α-cristobalite SiO2(101) with 4.9 NH2 per nm², band of the wag of CH2 bonded to C and N (mixed with the umbrella of CH3 bonded to C; 3 modes per cell) at the reacting site after the step N-H* + Hf(NEtMe)4 → N-Hf(NEtMe)3* + HNEtMe, 1.6 nm² cell by r²SCAN+rVV10 (remark: such values missed their lab check in r2SCAN+rVV10; one of several forms of this termination; the product may have lower forms) => intensity-weighted band center in the harmonic approximation 1364 cm^-1, harmonic vibrational frequency upon H-to-D isotopic substitution 1032 cm^-1
a-InGaZnO4 at a low density of 5.53 g/cm³, O atom (bonded to 1 In and 2 Ga; 2.66 Å from the defect) at an O vacancy (charge +2; the missing O was bonded to 2 Ga and 2 Zn; nearest metals Zn at 2.1 Å, Ga at 2.3 Å, Ga at 2.4 Å, Zn at 2.4 Å and Ga at 2.9 Å) by LAK on r²SCAN geometries (remark: such values missed their lab check; a learned potential made the glass) => ¹⁷O C_Q 4.69 MHz
PbHfO3 (perovskite), R3c structure at its equilibrium lattice parameters by r²SCAN+rVV10 (remark: not checked against measurements) => O character of the VBM 0.69, Pb character of the VBM 0.29, lead character of the conduction-band-edge states 0.63, oxygen character of the conduction-band-edge states 0.28, hafnium character of the conduction-band-edge states 0.08
nonpolar Pbcn phase of Hf0.5Zr0.5O2 with 3.12% cation-site Ga and 1.56% anion-site F substitution, zero pressure, one Zr16Hf15GaO63F SQS by r²SCAN+rVV10 => effective CN of Ga 5.7, average bond distance of Ga to its bonded neighbors 1.991 Å, effective CN of Hf 5.8, average bond distance of Hf to its bonded neighbors 2.080 Å, effective CN of Zr 5.8, average bond distance of Zr to its bonded neighbors 2.094 Å
Ru(cyclo-C(CHCH3)CHCHCHCHCH)* → Ru* + cyclo-C(CHCH3)CHCHCHCHCH* on Ru(10-11) by r²SCAN+rVV10//rev-vdW-DF2 (remark: the same calculation in rev-vdW-DF2 missed its lab check; close to its periodic image, so may depend on the cell's size) => E_a from the adsorbed reactant 1.20 eV
180° wall between polar domains on the (21-30) plane of wurtzite Al0.833Sc0.167N, IDB* wall with one kink per 2.5 unit cells, moving by kink propagation, one random alloy configuration with 216 sites by PBEsol on r²SCAN+rVV10 geometries (remark: not checked against measurements) => domain wall energy 226 mJ/m²
Ir(hfac)(CO)2 adsorbed on Ir(111), hfac: hexafluoroacetylacetonate by rev-vdW-DF2 => nearest-neighbor distance from adsorbate Ir to surface Ir 2.49 Å, minimum adsorbate–surface C–Ir distance 1.96 Å, largest Ir-C bond length inside the adsorbate 2.08 Å, largest C-O bond length inside the adsorbate 1.38 Å, largest Ir-O bond length inside the adsorbate 2.06 Å, longest carbon-carbon bond length in the adsorbate 1.55 Å
clean (0001) facet of Co, MoOCl4 adsorbed, A = 0.84 nm², P = 10 Pa by transition-state theory on optB88-vdW//r²SCAN+rVV10 (remark: not checked against measurements; the adsorbed molecule has a nearly broken bond) => log10(equilibrium coverage) of the molecularly adsorbed species at 250 °C, as a fraction of sites and with reactions neglected 0.0
the gas-phase ligand exchange MoH2Cp2 + AlH3 → MoH3Cp + AlH2Cp by PW6B95-D3(BJ)//ωB97X-D3(BJ) (remark: not checked against measurements) => H(products) − H(reactants) at 298 K 244.5 kJ/mol
SiH4 adsorbed on hydroxylated bixbyite Y2O3(111), with 3.1 bridging OH per nm², coverage 0.52 per nm², intact by RPA@PBEsol//r²SCAN+rVV10 (remark: not checked against measurements) => adsorption energy, defined as E(adsorbate/surface) − E(surface) − E(free adsorbate) -0.62 eV
the reaction Al(CH3CH(CH2)CH3)2(Me-amd)* → Al(CH3CH(CH2)CH3)(Me-amd)* + CH3CH(CH2)CH3* on Al-terminated θ-CuAl2(001), Me-amd: N,N'-dimethylacetamidinate by RPBE//rev-vdW-DF2 => transition-state level on the energy profile, with the gas-phase reactant as zero 0.99 eV
HI on the bare NiAl(110) surface, coverage 1.08 × 10¹⁴ cm⁻², molecular state by r²SCAN+rVV10 (remark: this method missed its lab check; at best metastable, as a reacted form is lower in r2SCAN+rVV10) => adsorption energy, defined as E(adsorbate/surface) − E(surface) − E(free adsorbate) -0.37 eV